First-principles data

Crystal & Space group & System & observed & Functional & Result \\
\hline
Li3Pd(111) surface & No. 225 & - & - & the study of adsorption in BEEF-vdW (on RPBE's structures) & BEEF-vdW ensemble uncertainty in the H adsorption energy 0.08 eV; BEEF-vdW ensemble uncertainty in the S adsorption energy 0.26 eV; BEEF-vdW ensemble standard deviation of E_ads(H) − E_ads(S) 0.23 eV \\
Bi3MnRh & No. 65 & - & - & r²SCAN+rVV10 & exfoliation energy per unit area 33.0 meV/Å² \\
Ge3Sc5(11-22) surface & No. 193 & - & - & DFT-PBEsol & work function φ 3.6 eV \\
B2NiSc & No. 62 & - & - & DFT (r2SCAN) & γ (most stable face and termination) 2.02 J m-2; work function Φ for the most stable facet and termination 3.96 eV \\
alpha-arsenic telluride & No. 12 & - & band gap = 1.0 eV (monoclinic, 0 K) & hybrid DFT (HSE06) & calculated minimum direct band gap 0.88 eV \\
fluorite cadmium fluoride & - & spin-restricted & CdF2 (C1 (fluorite), Fm-3m): formation enthalpy = -700.4 kJ/mol (298.15 K) & r²SCAN+rVV10 & E_f -2.5 eV atom⁻¹ \\
Si4Y2Zr3(111) surface & No. 92 & - & - & r²SCAN+rVV10 & specific surface energy 2.0 J m-2 \\
AgAl24Ti7 & No. 123 & compare: mixture & - & RPBE & V_RPBE 16.40 Å3/atom; RPBE formation energy -0.329 eV atom⁻¹ \\